Within r2SCAN+D3(BJ), ZrSn$_3$S$_4$Se$_4$ in P3m1, trigonal is found to have a lowest q = 0 optical phonon frequency ν$_{opt}$ (minus sign if imaginary) of 55.58 1/cm.

Cs$_2$Al$_2$As$_2$S in C2/m, monoclinic (external pressure of 2 GPa) was studied in HSE06 hybrid DFT, where its lowest q = 0 optical phonon frequency ν$_{opt}$ (minus sign if imaginary) equals 53.17 1/cm.

Ti$_2$VSn in Ama2, orthorhombic was studied in MACE-MPA-0 (machine-learned potential), where its lowest q = 0 optical phonon frequency ν$_{opt}$ (minus sign if imaginary) equals 71.17 1/cm.

HfTi2Mo in Immm was studied in r2SCAN meta-GGA, where its lowest q = 0 optical phonon frequency ν$_{opt}$ (minus sign if imaginary) equals 104.8 1/cm.

Al$_5$P$_3$As$_2$ in Imm2, orthorhombic was studied in GFN1-xTB (tight binding), where its lowest q = 0 optical phonon frequency ν$_{opt}$ (minus sign if imaginary) equals 61.76 1/cm.

Within DFT (PBEsol), B1 PbSe (applied [001]–[110] shear of +5.4%) is found to have a lowest q = 0 optical phonon frequency ν$_{opt}$ (minus sign if imaginary) of 41.88 1/cm.

ZrRuNiIn in F$\bar{4}$3m, cubic was studied in HSE06 hybrid DFT, where its lowest q = 0 optical phonon frequency ν$_{opt}$ (minus sign if imaginary) equals 154.2 1/cm.

LuVS4 in C2/c (on the lattice of LuNbS4) was studied in r2SCAN meta-GGA, where its lowest q = 0 optical phonon frequency ν$_{opt}$ (minus sign if imaginary) equals -54.97 1/cm.

SrBeSbH in P3m1, trigonal (uniaxially strained by +3% along [0001]) was studied in PET-MAD-S 1.6 (machine-learned potential), where its lowest q = 0 optical phonon frequency ν$_{opt}$ (minus sign if imaginary) equals 114.8 1/cm.

Pb$_6$S$_3$Se$_2$Te in C2/m, monoclinic was studied in DFT (PBEsol), where its lowest q = 0 optical phonon frequency ν$_{opt}$ (minus sign if imaginary) equals 27.95 1/cm, its lattice thermal conductivity at 300 K, averaged over x, y and z equals 1.158 W m⁻¹ K⁻¹ and its lattice thermal conductivity (κ$_{xx}$ + κ$_{yy}$ + κ$_{zz}$)/3 at 300 K with one isotope per element equals 1.160 W m⁻¹ K⁻¹.

YLu$_3$S$_8$ in P1, triclinic was studied in r2SCAN meta-GGA, where its lowest q = 0 optical phonon frequency ν$_{opt}$ (minus sign if imaginary) equals 66.74 1/cm, its mean clamped-ion dielectric constant equals 6.412 and its static refractive index n(0) averaged over directions equals 2.532.

Sr$_2$BiNbO$_6$ in R$\bar{3}$, rhombohedral was studied in r2SCAN meta-GGA, where its lowest q = 0 optical phonon frequency ν$_{opt}$ (minus sign if imaginary) equals -35.81 1/cm, its mean clamped-ion dielectric constant equals 5.368, its static refractive index n(0) averaged over directions equals 2.317 and its Δn (n$_e$ − n$_o$) equals -0.026.